Simulation summary

RuO2 [P42/mnm], rutile-type structure, in tension along [001], other stresses relaxed | r2SCAN | Young's modulus E in the linear elastic regime: 438 GPa
cubic Pt [Fm-3m], stretched along [111], otherwise unconstrained | r2SCAN (remark: a lower, probably false magnetic state was set aside) | Young's modulus E in the linear elastic regime: 145 GPa
cubic cobalt silicide CoSi [P2_13], B20 structure, tensile strain along [110] with all other stress components zero | r2SCAN | Young's modulus E in the linear elastic regime: 341 GPa
Mo5Si3 [I4/mcm], W5Si3-type structure, in tension along [100], other stresses relaxed | r2SCAN | Young's modulus E in the linear elastic regime: 364 GPa
cubic aluminum phosphide AlP [F-43m], stretched along [110], otherwise unconstrained | r2SCAN | Young's modulus E in the linear elastic regime: 137 GPa
BaZrO3 [Pm-3m], cubic perovskite structure, in tension along [100], other stresses relaxed | r2SCAN | Young's modulus E in the linear elastic regime: 284 GPa
cubic zinc sulfide ZnS [F-43m], stretched along [110], otherwise unconstrained | r2SCAN | Young's modulus E in the linear elastic regime: 99 GPa
hexagonal Co [P6_3/mmc], stretched along [10-10], otherwise unconstrained | PBEsol | Young's modulus E in the linear elastic regime: 318 GPa